First-principles data

In experiments on ZnS (phase not stated), the band gap is 3.6 eV (bulk).
Task: estimate the HSE06 result for ZnS (Pa-3).
Answer: theoretical energy band gap 2.3 eV

Task: estimate the r2SCAN result for La8TcNi (I-4m2).
Answer: theoretical energy band gap 0.0 eV

Q: What does HSE06 give for triclinic Pt4Ge3Sb2Te3 (P1)?
A: The theoretical energy band gap is 0.2 eV.

Q: What does G0W0 with spin-orbit coupling give for inverse spinel Mg2SnO4 (Imma)?
A: The theoretical energy band gap is 5.5 eV.

Q: What does HSE06+D3 give for SrGeAs2 (I-42d)?
A: The theoretical energy band gap is 0.6 eV.

Task: estimate the HSE06 result for monoclinic CdZnSb2 (P2_1/c).
Answer: theoretical energy band gap 0.4 eV

Q: What does HSE06 give for RhAsSe (P213)?
A: The theoretical energy band gap is 1.5 eV.

Q: What does r2SCAN give for rhombohedral KHf4N5 (R-3m)?
A: The theoretical energy band gap is 0.0 eV.

Task: estimate the PBEsol result for hexagonal Ti3Cr2Ge3 (P6_3/mcm).
Answer: theoretical energy band gap 0.0 eV

Task: estimate the r²SCAN+rVV10 result for rhombohedral Ba3La2Ge2Se4 (R-3m).
Answer: theoretical energy band gap 0.0 eV

Q: What does r2SCAN give for monoclinic Li5Si2B12 (P2_1/m)?
A: The theoretical energy band gap is 0.0 eV.

Q: What does HSE06 give for tetragonal RbCuF3 (I4/mcm)?
A: The theoretical energy band gap is 4.6 eV.

Task: estimate the HSE06 result for Zn2BiSb3 (P41).
Answer: theoretical energy band gap 1.2 eV

Q: What does HSE06 give for orthorhombic (SF3)(BF4) (Pnma)?
A: The theoretical energy band gap is 7.6 eV.

Q: What does r2SCAN give for monoclinic CsCuPTe2Se (P2_1/c)?
A: The theoretical energy band gap is 1.3 eV.

Q: What does r²SCAN+U give for orthorhombic ZnFeO2 (Pmc2_1)?
A: The theoretical energy band gap is 0.3 eV.

Task: estimate the HSE06 result for rhombohedral Mg3H4O (R-3m).
Answer: theoretical energy band gap 5.6 eV

Q: What does optB86b-vdW give for monoclinic SnC2NH8I3 (Pm)?
A: The theoretical energy band gap is 1.0 eV.

Task: estimate the GW (G₀W₀@r²SCAN) result for tetragonal BeCP2 (I-42d).
Answer: theoretical energy band gap 2.1 eV

Q: What does HSE06 give for orthorhombic Pt7I8Br6 (Cmce)?
A: The theoretical energy band gap is 0.5 eV.

Task: estimate the HSE06 result for monoclinic In2Ga2AsP3 (C2).
Answer: theoretical energy band gap 1.6 eV

Task: estimate the r2SCAN result for SmB3O6 (Pca21) (remark: 4f levels left out).
Answer: theoretical energy band gap 6.0 eV

Q: What does r2SCAN give for La4O5Te (I-4m2)?
A: The theoretical energy band gap is 1.6 eV.

Task: estimate the r²SCAN+U result for Cd2NiO4 (P4122).
Answer: theoretical energy band gap 1.1 eV

Task: estimate the r2SCAN result for trigonal Ba3Ru2O10 (P3).
Answer: theoretical energy band gap 0.9 eV

Q: What does r²SCAN+U give for orthorhombic Cu2Pa4O11 (C222_1)?
A: The theoretical energy band gap is 2.3 eV.

Task: estimate the r²SCAN+rVV10 result for CdBe2Te3 (Cc).
Answer: theoretical energy band gap 2.3 eV

Task: estimate the DD-r²SCANH with spin-orbit coupling result for rhombohedral In3GaS4 (R3m).
Answer: theoretical energy band gap 2.2 eV

Q: What does HSE06 give for orthorhombic Cu3Pd2PtO6 (Pmna)?
A: The theoretical energy band gap is 2.8 eV.

Q: What does HSE06 give for Te2S (C2)?
A: The theoretical energy band gap is 1.4 eV.

Measurements on B2O3 (P3121) find a band gap of 9.0 eV (α, hexagonal).
Q: What does r2SCAN give for α-B2O3?
A: The theoretical energy band gap is 7.4 eV.

Task: estimate the HSE06 result for KSiAs (P63mc).
Answer: theoretical energy band gap 1.2 eV